Y3Ir [Pnma], r2SCAN structure, axes c < a < b
functional: r2SCAN with spin–orbit coupling
ballistic conductance per area (across the (111) plane): 0.109 ×10¹⁵ S/m²

tetragonal Ti2Rh [I4/mmm, #139]
functional: RPBE
remark: not checked against measurements
ballistic conductance per area (across the (001) plane): 0.404 ×10¹⁵ S/m²
ballistic conductance per area (across the (100) plane): 0.571 ×10¹⁵ S/m²
ballistic conductance per area (across the (110) plane): 0.497 ×10¹⁵ S/m²
ballistic conductance per area (across the (101) plane): 0.552 ×10¹⁵ S/m²
ballistic conductance per area (across the (111) plane): 0.501 ×10¹⁵ S/m²
ballistic conductance per area (mean over all planes): 0.492 ×10¹⁵ S/m²

trigonal Mg3Au [P-3c1, #165], relaxed using the r2SCAN functional
functional: hybrid DFT (HSE06)
ballistic conductance per area (across the (0001) plane): 0.402 ×10¹⁵ S/m²
ballistic conductance per area (across the (10-10) plane): 0.483 ×10¹⁵ S/m²
ballistic conductance per area (across the (11-20) plane): 0.498 ×10¹⁵ S/m²
ballistic conductance per area (across the (10-11) plane): 0.470 ×10¹⁵ S/m²

orthorhombic MoPt2Si3 [Pmc2_1, #26], r²SCAN meta-GGA geometry, axes labelled b, c, a from longest to shortest
functional: DFT (r2SCAN)
ballistic conductance per area (across the (001) plane): 0.346 ×10¹⁵ S/m²
ballistic conductance per area (across the (100) plane): 0.318 ×10¹⁵ S/m²
ballistic conductance per area (across the (010) plane): 0.189 ×10¹⁵ S/m²
ballistic conductance per area (across the (110) plane): 0.304 ×10¹⁵ S/m²
ballistic conductance per area (across the (101) plane): 0.354 ×10¹⁵ S/m²
ballistic conductance per area (across the (011) plane): 0.306 ×10¹⁵ S/m²

enargite-type Cu3SbS4, r2SCAN-relaxed structure, c < b < a
functional: LAK
remark: its Fermi surface is small, so slight doping could change this greatly; it has a gap, or nearly one, in some functional, so may be no metal
ballistic conductance per area (across the (001) plane): 0.00160 ×10¹⁵ S/m²
ballistic conductance per area (across the (100) plane): 0.00193 ×10¹⁵ S/m²
ballistic conductance per area (across the (010) plane): 0.00169 ×10¹⁵ S/m²
ballistic conductance per area (across the (110) plane): 0.00181 ×10¹⁵ S/m²
ballistic conductance per area (across the (101) plane): 0.00171 ×10¹⁵ S/m²
ballistic conductance per area (across the (011) plane): 0.00163 ×10¹⁵ S/m²

orthorhombic TaPtTe5 [Cmcm, #63], r²SCAN geometry, a < b < c setting
functional: r2SCAN with spin–orbit coupling
remark: without dispersion, so weakly bound layers or chains may lie too far apart
ballistic conductance per area (across the (111) plane): 0.228 ×10¹⁵ S/m²

YPd [Cmcm], r2SCAN structure, axes a < c < b
functional: DFT-PBEsol
ballistic conductance per area (across the (111) plane): 0.667 ×10¹⁵ S/m²

tetragonal LuAg4 [I4/m, #87], relaxed using the r2SCAN functional
functional: DFT-PBEsol
ballistic conductance per area (across the (001) plane): 0.481 ×10¹⁵ S/m²
ballistic conductance per area (across the (100) plane): 0.443 ×10¹⁵ S/m²
ballistic conductance per area (across the (110) plane): 0.462 ×10¹⁵ S/m²
ballistic conductance per area (across the (101) plane): 0.502 ×10¹⁵ S/m²
ballistic conductance per area (across the (111) plane): 0.510 ×10¹⁵ S/m²

orthorhombic CaSn [Cmcm, #63], r²SCAN meta-GGA geometry, axes labelled b, a, c from longest to shortest
functional: r2SCAN with spin–orbit coupling
ballistic conductance per area (across the (001) plane): 0.270 ×10¹⁵ S/m²
ballistic conductance per area (across the (100) plane): 0.226 ×10¹⁵ S/m²
ballistic conductance per area (across the (010) plane): 0.179 ×10¹⁵ S/m²
ballistic conductance per area (across the (110) plane): 0.230 ×10¹⁵ S/m²
ballistic conductance per area (across the (101) plane): 0.263 ×10¹⁵ S/m²
ballistic conductance per area (across the (011) plane): 0.260 ×10¹⁵ S/m²

tetragonal LuOs2Si2 [I4/mmm, #139]
functional: DFT-PBEsol
remark: not checked against measurements
ballistic conductance per area (across the (001) plane): 0.723 ×10¹⁵ S/m²
ballistic conductance per area (across the (100) plane): 0.628 ×10¹⁵ S/m²
ballistic conductance per area (across the (110) plane): 0.608 ×10¹⁵ S/m²
ballistic conductance per area (across the (101) plane): 0.657 ×10¹⁵ S/m²
ballistic conductance per area (across the (111) plane): 0.619 ×10¹⁵ S/m²
ballistic conductance per area (mean over all planes): 0.673 ×10¹⁵ S/m²

tetragonal Cu2As [P4/nmm, #129], relaxed using the r2SCAN functional
functional: DFT-PBEsol
ballistic conductance per area (across the (001) plane): 0.634 ×10¹⁵ S/m²
ballistic conductance per area (across the (100) plane): 0.779 ×10¹⁵ S/m²
ballistic conductance per area (across the (110) plane): 0.778 ×10¹⁵ S/m²
ballistic conductance per area (across the (101) plane): 0.730 ×10¹⁵ S/m²
ballistic conductance per area (across the (111) plane): 0.754 ×10¹⁵ S/m²

orthorhombic LaNi4Si [Cmmm, #65], r²SCAN meta-GGA geometry, axes labelled b, a, c from longest to shortest
functional: DFT (r2SCAN)
ballistic conductance per area (across the (111) plane): 0.590 ×10¹⁵ S/m²

tetragonal Pd5CdAs [P4/mmm, #123], relaxed using the r2SCAN functional
functional: LAK
ballistic conductance per area (across the (001) plane): 0.517 ×10¹⁵ S/m²
ballistic conductance per area (across the (100) plane): 0.427 ×10¹⁵ S/m²
ballistic conductance per area (across the (110) plane): 0.470 ×10¹⁵ S/m²
ballistic conductance per area (across the (101) plane): 0.481 ×10¹⁵ S/m²
ballistic conductance per area (across the (111) plane): 0.487 ×10¹⁵ S/m²

hexagonal YZnSn [P6_3/mmc, #194], relaxed using the r2SCAN functional
functional: DFT-PBEsol
ballistic conductance per area (across the (0001) plane): 0.0951 ×10¹⁵ S/m²
ballistic conductance per area (across the (10-10) plane): 0.180 ×10¹⁵ S/m²
ballistic conductance per area (across the (11-20) plane): 0.180 ×10¹⁵ S/m²
ballistic conductance per area (across the (10-11) plane): 0.179 ×10¹⁵ S/m²

tetragonal LaNiSi [I4_1md, #109], relaxed using the r2SCAN functional
functional: hybrid DFT (HSE06)
ballistic conductance per area (across the (001) plane): 0.246 ×10¹⁵ S/m²
ballistic conductance per area (across the (100) plane): 0.380 ×10¹⁵ S/m²
ballistic conductance per area (across the (110) plane): 0.421 ×10¹⁵ S/m²
ballistic conductance per area (across the (101) plane): 0.377 ×10¹⁵ S/m²
ballistic conductance per area (across the (111) plane): 0.416 ×10¹⁵ S/m²

hexagonal Nb5Si3B [P6_3/mcm, #193], relaxed using the r2SCAN functional
functional: LAK
ballistic conductance per area (across the (0001) plane): 0.504 ×10¹⁵ S/m²
ballistic conductance per area (across the (10-10) plane): 0.428 ×10¹⁵ S/m²
ballistic conductance per area (across the (11-20) plane): 0.431 ×10¹⁵ S/m²
ballistic conductance per area (across the (10-11) plane): 0.474 ×10¹⁵ S/m²

orthorhombic La4C2Cl5 [Immm, #71], r²SCAN geometry, a < b < c setting
functional: LAK
remark: without dispersion, so weakly bound layers or chains may lie too far apart
ballistic conductance per area (across the (111) plane): 0.189 ×10¹⁵ S/m²

YNiAl3 [Pnma], r2SCAN structure, axes b < a < c
functional: DFT-PBEsol
ballistic conductance per area (across the (001) plane): 0.236 ×10¹⁵ S/m²
ballistic conductance per area (across the (100) plane): 0.288 ×10¹⁵ S/m²
ballistic conductance per area (across the (010) plane): 0.604 ×10¹⁵ S/m²
ballistic conductance per area (across the (110) plane): 0.555 ×10¹⁵ S/m²
ballistic conductance per area (across the (101) plane): 0.281 ×10¹⁵ S/m²
ballistic conductance per area (across the (011) plane): 0.574 ×10¹⁵ S/m²

cubic Na3AgIn2 [Fd-3m, #227], relaxed using the r2SCAN functional
functional: hybrid DFT (HSE06)
ballistic conductance per area (across the (001) plane): 0.214 ×10¹⁵ S/m²
ballistic conductance per area (across the (110) plane): 0.218 ×10¹⁵ S/m²
ballistic conductance per area (across the (111) plane): 0.212 ×10¹⁵ S/m²

hexagonal SrIn2 [P6_3/mmc, #194], relaxed using the r2SCAN functional
functional: hybrid DFT (HSE06)
ballistic conductance per area (across the (0001) plane): 0.0431 ×10¹⁵ S/m²
ballistic conductance per area (across the (10-10) plane): 0.0756 ×10¹⁵ S/m²
ballistic conductance per area (across the (11-20) plane): 0.0764 ×10¹⁵ S/m²
ballistic conductance per area (across the (10-11) plane): 0.0703 ×10¹⁵ S/m²

hexagonal Y3NiAl3Ge2 [P-62m, #189], relaxed using the r2SCAN functional
functional: hybrid DFT (HSE06)
ballistic conductance per area (across the (0001) plane): 0.245 ×10¹⁵ S/m²
ballistic conductance per area (across the (10-10) plane): 0.356 ×10¹⁵ S/m²
ballistic conductance per area (across the (11-20) plane): 0.358 ×10¹⁵ S/m²
ballistic conductance per area (across the (10-11) plane): 0.310 ×10¹⁵ S/m²

orthorhombic MgOs3B4 [Cmcm, #63], r²SCAN meta-GGA geometry, axes labelled b, c, a from longest to shortest
functional: hybrid DFT (HSE06)
ballistic conductance per area (across the (111) plane): 0.434 ×10¹⁵ S/m²

orthorhombic TiPdSi [Pnma, #62], at the r2SCAN equilibrium geometry, lattice constants ordered b < a < c
functional: hybrid DFT (HSE06)
ballistic conductance per area (across the (001) plane): 0.0564 ×10¹⁵ S/m²
ballistic conductance per area (across the (100) plane): 0.0459 ×10¹⁵ S/m²
ballistic conductance per area (across the (010) plane): 0.0662 ×10¹⁵ S/m²
ballistic conductance per area (across the (110) plane): 0.0625 ×10¹⁵ S/m²
ballistic conductance per area (across the (101) plane): 0.0479 ×10¹⁵ S/m²
ballistic conductance per area (across the (011) plane): 0.0646 ×10¹⁵ S/m²

orthorhombic Li2Rh3B2 [Pbam, #55], r²SCAN meta-GGA geometry, axes labelled b, a, c from longest to shortest
functional: r2SCAN with spin–orbit coupling
ballistic conductance per area (across the (111) plane): 0.360 ×10¹⁵ S/m²

tetragonal CaIn [I4/mmm, #139], relaxed using the r2SCAN functional
functional: hybrid DFT (HSE06)
ballistic conductance per area (across the (001) plane): 0.499 ×10¹⁵ S/m²
ballistic conductance per area (across the (100) plane): 0.232 ×10¹⁵ S/m²
ballistic conductance per area (across the (110) plane): 0.247 ×10¹⁵ S/m²
ballistic conductance per area (across the (101) plane): 0.419 ×10¹⁵ S/m²
ballistic conductance per area (across the (111) plane): 0.383 ×10¹⁵ S/m²

orthorhombic LaNiSn2 [Cmcm, #63], r²SCAN meta-GGA geometry, axes labelled b, c, a from longest to shortest
functional: DFT-PBEsol
ballistic conductance per area (across the (111) plane): 0.438 ×10¹⁵ S/m²

TaMoN [P4/nmm], r2SCAN structure
functional: r2SCAN with spin–orbit coupling
remark: the lattice has imaginary phonons at 295 K in one or more functionals
ballistic conductance per area (across the (001) plane): 0.186 ×10¹⁵ S/m²
ballistic conductance per area (across the (100) plane): 0.718 ×10¹⁵ S/m²
ballistic conductance per area (across the (110) plane): 0.617 ×10¹⁵ S/m²
ballistic conductance per area (across the (101) plane): 0.670 ×10¹⁵ S/m²
ballistic conductance per area (across the (111) plane): 0.600 ×10¹⁵ S/m²

skutterudite LaOs4As12, relaxed using the r2SCAN functional
functional: DFT (r2SCAN)
ballistic conductance per area (across the (001) plane): 0.231 ×10¹⁵ S/m²
ballistic conductance per area (across the (110) plane): 0.236 ×10¹⁵ S/m²
ballistic conductance per area (across the (111) plane): 0.248 ×10¹⁵ S/m²

orthorhombic CaPdAl [Pbcm, #57], r²SCAN meta-GGA geometry, axes labelled b, a, c from longest to shortest
functional: LAK
ballistic conductance per area (across the (001) plane): 0.358 ×10¹⁵ S/m²
ballistic conductance per area (across the (100) plane): 0.201 ×10¹⁵ S/m²
ballistic conductance per area (across the (010) plane): 0.444 ×10¹⁵ S/m²
ballistic conductance per area (across the (110) plane): 0.328 ×10¹⁵ S/m²
ballistic conductance per area (across the (101) plane): 0.293 ×10¹⁵ S/m²
ballistic conductance per area (across the (011) plane): 0.383 ×10¹⁵ S/m²

beta-Ni3Sb [Fm-3m], r2SCAN structure
functional: DFT (r2SCAN)
remark: the lattice has imaginary phonons at 295 K in one or more functionals
ballistic conductance per area (across the (001) plane): 1.14 ×10¹⁵ S/m²
ballistic conductance per area (across the (110) plane): 1.08 ×10¹⁵ S/m²
ballistic conductance per area (across the (111) plane): 1.11 ×10¹⁵ S/m²

B2 LuCd, relaxed using the r2SCAN functional
functional: DFT-PBEsol
ballistic conductance per area (across the (001) plane): 0.587 ×10¹⁵ S/m²
ballistic conductance per area (across the (110) plane): 0.664 ×10¹⁵ S/m²
ballistic conductance per area (across the (111) plane): 0.681 ×10¹⁵ S/m²

tetragonal Pt5TlP [P4/mmm, #123], relaxed using the r2SCAN functional
functional: r2SCAN with spin–orbit coupling
ballistic conductance per area (across the (001) plane): 0.291 ×10¹⁵ S/m²
ballistic conductance per area (across the (100) plane): 0.214 ×10¹⁵ S/m²
ballistic conductance per area (across the (110) plane): 0.233 ×10¹⁵ S/m²
ballistic conductance per area (across the (101) plane): 0.259 ×10¹⁵ S/m²
ballistic conductance per area (across the (111) plane): 0.255 ×10¹⁵ S/m²